Simulation summary

r²SCAN+rVV10 predicts that a film of Ba2Nb5O9 (001) on β-MoTe2 (001) has a work of separation of 1.01 J/m2, a closest atomic contact across the interface of 3.30 Å and a work function of Ba2Nb5O9 minus that of MoTe2 of -2.76 eV.

r²SCAN+rVV10 predicts that F-43m GaAs(110) on F-43m InP(110) has a work of separation of 1.69 J/m2, a closest atomic contact across the interface of 2.37 Å and an interface dipole Δ of 0.0699 eV.

r²SCAN+rVV10 gives Fm-3m AgCl(100) on P63/mmc CuScO2(11-20) a work of separation of 1.05 J/m2, a closest atomic contact across the interface of 2.31 Å and an interface dipole Δ of 0.669 eV.

r²SCAN+rVV10 predicts that a film of LiCl (100) on CuAlS2 (101), lattice match 2 has a work of separation of 0.281 J/m2, a closest atomic contact across the interface of 2.28 Å and an interface dipole Δ of -1.07 eV.

r²SCAN+rVV10 predicts that P3221 SiO2(10-10) on P-3m1 Pr2O3(01-11) has a work of separation of 2.86 J/m2, a closest atomic contact across the interface of 1.58 Å and an interface dipole Δ of 2.30 eV.

r²SCAN+rVV10 gives a film of BaF2 (111) on cubic ZnS (111)A, lattice match 2 a work of separation of 0.591 J/m2, a closest atomic contact across the interface of 2.15 Å and an interface dipole Δ of -1.24 eV.

r²SCAN+rVV10 predicts that I4/mmm In(101) on R-3c InF3(01-12) (remark: this method failed a lab check: work of separation) has a work of separation of 0.628 J/m2.

r²SCAN+rVV10 gives a film of ThIr5 (0001) on TaBO4 (110) (remark: this method failed a lab check: work of separation) a work of separation of 2.72 J/m2.